Computed values

At the revPBE level, a (010)-oriented surface of BaAl2Si2 [Pnma, no. 62] (film thickness 8.5 Å) shows a CBM depth below vacuum of 2.8 eV.

At the r2SCAN level, a (11-20)-oriented surface of TiP-type HfP [P6_3/mmc, no. 194] (film thickness 3.6 Å) shows an average nearest-neighbour interatomic distance of 2.519 angstrom, a z_max − z_min of the slab's atomic positions of 2.413 angstrom and a smallest interatomic separation of 2.519 angstrom.

According to r2SCAN+rVV10, a (001)-oriented surface of W2Ag [Fmmm, no. 69] (film thickness 20.8 Å) has a calculated bandgap energy of 0.0 eV.

According to PET-OMat-S (machine-learned potential), a freestanding sheet of Fe2SSe [P4mm, no. 99] (1-layer) (remark: doubtful: it includes the strain energy of another functional's geometry) has a formation enthalpy of -0.4 eV/atom.

According to LAK, a neutral cobalt vacancy (V_{Co}) (4-fold site) in MgCo4O8 [R3m, no. 160] (26-atom simulation cell) has a net spin magnetisation per cell of 11 μB and a largest local magnetic moment (spin contribution) of 2.997 μB.

According to EAM (force field), a (100)-oriented surface of delta-TaNi3 (film thickness 6.4 Å) has a surface energy σ of 2.0 J/m2.

According to r2SCAN, Sb substituting for Bi (site 6 of 6) in GaAlBi2 [P1] (1 in 12) has an energy of substitution of -0.5 eV.

At the PET-OMAD-S (machine-learned potential) level, Mo3GeSi5 [Cm, no. 8] shows a mean atomic volume of 14 Å3/atom.

According to PBE, In2Si25C27 [Imm2, no. 44] (middle dopant pair) (remark: doubtful: it includes the strain energy of another functional's geometry) has a pair association energy (negative favors association) of -0.294 eV.

According to PET-OMat-S (machine-learned potential), In2GaN3 [Cm, no. 8] has a formation enthalpy of -0.1 eV/atom.

At the AM05 level, the (001) surface of FeB-type TiSi [Pnma] (7.5 Å film) shows a vacuum work function of 3.8 eV.

At the MACE-MPA-0 (machine-learned potential) level, a (010)-oriented surface of Cu3AlIn2O6 [C2/m, no. 12] (film thickness 9.5 Å) shows a surface energy σ of 1.0 J/m2.

According to BLYP, Cu5Zn [P-3m1, no. 164] (remark: doubtful: it includes the strain energy of another functional's geometry) has a formation enthalpy of 0.0 eV/atom.

At the PBE level, indium on the zinc site (In_{Zn}) in ZnN2O6 [Pa-3, no. 205] (on 1 of 4 sublattice sites) (remark: doubtful: it includes the strain energy of another functional's geometry) shows an energy of substitution of 1.7 eV.

According to PBEsol, nitrogen on the oxygen site (N_{O}) in thenardite (Na2SO4) (on 1 of 16 sublattice sites) has an energy of substitution of 5.0 eV.

According to PET-OMat-S (machine-learned potential), B20 CoSi [P2_13, no. 198] has a mean atomic volume of 11 Å3/atom.